Compound  Method  Reaction Gibbs free energy at 500 K and 1 bar [kJ mol⁻¹]  Reaction Gibbs free energy at 700 K and 1 bar [kJ mol⁻¹]
gas-phase reaction [InMe2I]2 → 2 InMe2I  ωB97M-V//PBE0-D3(BJ)  16  -25